electron-induced dipolar dissociation of gaseous IrCl(OH) into IrCl⁺ and OH⁻
functional: CCSD(T)//ωB97X-D3(BJ)
remark: not checked against measurements
thermochemical reaction threshold ΔE(0 K): 11.12 eV

gas-phase dissociative electron attachment e⁻ + EtOH → CH2CH2OH⁻ + H, parent molecule: ethanol
functional: ωB97M-V//ωB97X-D3(BJ)
remark: not checked against measurements
thermochemical reaction threshold ΔE(0 K): 3.67 eV

dissociative ionization of gaseous SiHBrI into SiBrI + H⁺ + 2 e⁻ by electron impact
functional: CCSD(T)//ωB97X-D3(BJ)
remark: not checked against measurements
thermochemical reaction threshold ΔE(0 K): 15.66 eV

the gas-phase dissociative electron attachment e⁻ + SbH2(OEt) → SbH2⁻ + OEt
functional: CCSD(T)//ωB97X-D3(BJ)
remark: not checked against measurements; a structure keeps a stray imaginary mode
thermochemical reaction threshold ΔE(0 K): 1.47 eV

reaction Ge(OH)4(g) + e⁻ → Ge(OH)3⁺(g) + OH(g) + 2e⁻
functional: B2GP-PLYP-D3(BJ)//ωB97X-D3(BJ)
remark: not checked against measurements
thermochemical reaction threshold ΔE(0 K): 12.11 eV

the gas-phase dissociative electron attachment e⁻ + La(NH2) → La + NH2⁻
functional: ωB97M-V//ωB97X-D3(BJ)
remark: not checked against measurements; an atom's spin-orbit lowering may be too small
thermochemical reaction threshold ΔE(0 K): 3.40 eV

the gas-phase dissociative electron attachment e⁻ + CI3 → CI2 + I⁻
functional: PBE0-D3(BJ)//ωB97X-D3(BJ)
remark: not checked against measurements
thermochemical reaction threshold ΔE(0 K): -0.88 eV

Ir(CO)2⁻ formation from gaseous Ir(SiH3)(CO)2 by electron-induced dipolar dissociation with loss of SiH3⁺
functional: PBE0-D3(BJ)//ωB97X-D3(BJ)
remark: not checked against measurements
thermochemical reaction threshold ΔE(0 K): 8.99 eV